formula, case, method, remark, result
clean Si(001)-(2×1) under −1.5% biaxial strain, "reaction Si2H6(g) → SiH3* + SiH3* (dissociative adsorption; the two halves go to facing atoms of two dimer rows) at whichever two nearby dimer atoms give the lowest path (bare Si and bare Si), 2.29 nm² surface cell", transition-state theory on r²SCAN+rVV10, "this method missed its lab check on barriers; a state with two lone dangling bonds may have a lower, spin-polarized form", "log10 r (r in s⁻¹ per free site), from the gas phase at 1 Torr and 400 °C 2.0; log10 r (r in s⁻¹ per free site), from the gas phase at 1 Torr and 600 °C 2.1; log10 r (r in s⁻¹ per free site), from the gas phase at 1 Torr and 800 °C 2.1; log10 r (r in s⁻¹ per free site), from the gas phase at 1 Torr and 1000 °C 2.2; lg(k/s⁻¹), adsorbed state → TS, at 400 °C 8.4; lg(k/s⁻¹), adsorbed state → TS, at 600 °C 9.3"
"SiO2(101) (α-cristobalite, 4.9 F/nm²)", "etch step (*O)2SiF2 + FNO(g) → (*O)SiF3 + *ONO (FNO breaking the Si-O back bond; once the site has reacted with 1 HF), 1.63 nm² surface cell", transition-state theory on HSE06-D3(BJ)//r²SCAN+rVV10, r2SCAN+rVV10 missed its lab check on barriers; a lower path may exist, log₁₀ of the barrier-crossing rate (s⁻¹ per free site) from the gas phase at 25 °C and 1 Torr -10.1; log₁₀ of the barrier-crossing rate (s⁻¹ per free site) from the gas phase at 250 °C and 1 Torr -5.5; log₁₀ of the barrier-crossing rate (s⁻¹ per free site) from the gas phase at 600 °C and 1 Torr -2.9; log₁₀[k(25 °C)/s⁻¹] for reaction from the adsorbed complex -1.3
amorphous AlF3, "ligand transfer F* + Al(CH3)3 → CH3* + AlF(CH3)2, which hands CH3 to a top Al atom (originally bonded to 5 F), 1.39 nm² surface cell", transition-state theory on HSE06-D3(BJ)//r²SCAN+rVV10, r2SCAN+rVV10 missed its lab check on barriers; a higher saddle may lie on the way; one site of one small amorphous model; the products lie above the transition state, "log10 r (r in s⁻¹ per free site) from the gas phase at 1 Torr, 350 °C 4.2; log10 of the rate coefficient in s⁻¹ for crossing the activation barrier from the adsorbed state, 150 °C 11.0; log10 of the rate coefficient in s⁻¹ for crossing the activation barrier from the adsorbed state, 250 °C 11.4; log10 of the rate coefficient in s⁻¹ for crossing the activation barrier from the adsorbed state, 350 °C 11.6"
2×1 reconstruction of the clean Si(001) surface, "reaction SnH4(g) → SnH3* + H* (dissociative adsorption; SnH3 goes to the Ge atom and H to the Si atom) at the two atoms of one dimer (bare Si and bare Ge), 2.36 nm² surface cell", transition-state theory on RPBE//r²SCAN+rVV10, r2SCAN+rVV10 missed its lab check on barriers; a barrierless path may exist, "log10 r (r in s⁻¹ per free site), from the gas phase at 1 Torr and 800 °C 2.5; log10 r (r in s⁻¹ per free site), from the gas phase at 1 Torr and 1000 °C 2.6; lg(k/s⁻¹), adsorbed state → TS, at 400 °C 11.4"
"TiO2 (rutile, P4₂/mnm, clean (110) surface)", "etch step Br2(g) → Br (on 1 O) + Br (on 1 Ti) (Br2 breaking its Br-Br bond), 1.15 nm² surface cell", transition-state theory on r²SCAN+rVV10, not checked against measurements; sensitive to the slab's thickness, "log10 r (r in s⁻¹ per free site) from the gas phase at 1 Torr, 250 °C -1.1; log10 r (r in s⁻¹ per free site) from the gas phase at 1 Torr, 600 °C 0.1; log10 of the rate coefficient in s⁻¹ for crossing the activation barrier from the adsorbed state, 25 °C -3.5; log10 of the rate coefficient in s⁻¹ for crossing the activation barrier from the adsorbed state, 250 °C 3.2; log10 of the rate coefficient in s⁻¹ for crossing the activation barrier from the adsorbed state, 600 °C 6.7"
β-ZrF4(100) with one added ZrF4 unit, "ligand transfer F* + SiCl2(CH3)2 → Cl* + SiFCl(CH3)2, which hands Cl to the added Zr atom (originally bonded to 6 F), 1.54 nm² surface cell", transition-state theory on rev-vdW-DF2//r²SCAN+rVV10, r2SCAN+rVV10 missed its lab check on barriers, "log10 r (r in s⁻¹ per free site) from the gas phase at 1 Torr, 150 °C -2.5; log10 r (r in s⁻¹ per free site) from the gas phase at 1 Torr, 250 °C -2.1; log10 r (r in s⁻¹ per free site) from the gas phase at 1 Torr, 350 °C -1.7; log10 of the rate coefficient in s⁻¹ for crossing the activation barrier from the adsorbed state, 150 °C 4.3; log10 of the rate coefficient in s⁻¹ for crossing the activation barrier from the adsorbed state, 250 °C 5.8; log10 of the rate coefficient in s⁻¹ for crossing the activation barrier from the adsorbed state, 350 °C 6.8"
otherwise H-saturated Ge(110), "reaction Si2H6(g) → Si2H5* + H* (dissociative adsorption) at two bonded surface atoms (bare Ge and bare Ge), 1.36 nm² surface cell", transition-state theory on RPBE//r²SCAN+rVV10, r2SCAN+rVV10 missed its lab check on barriers, "log10 r (r in s⁻¹ per free site), from the gas phase at 1 Torr and 300 °C -7.7; log10 r (r in s⁻¹ per free site), from the gas phase at 1 Torr and 400 °C -6.3; log10 r (r in s⁻¹ per free site), from the gas phase at 1 Torr and 500 °C -5.2"
clean NiO(100), "etch step *Ni + *OH + HCl(g) → *Ni-Cl + H2O(g) (HCl turning OH into H2O; once the site has reacted with 1 HCl), 1.38 nm² surface cell", transition-state theory on r²SCAN+rVV10, not checked against measurements; a barrierless path may exist; no Hubbard U, "log10 r (r in s⁻¹ per free site) from the gas phase at 1 Torr, 250 °C 2.6; log10 r (r in s⁻¹ per free site) from the gas phase at 1 Torr, 600 °C 2.8; log10 of the rate coefficient in s⁻¹ for crossing the activation barrier from the adsorbed state, 25 °C 2.3; log10 of the rate coefficient in s⁻¹ for crossing the activation barrier from the adsorbed state, 250 °C 6.8; log10 of the rate coefficient in s⁻¹ for crossing the activation barrier from the adsorbed state, 600 °C 9.2"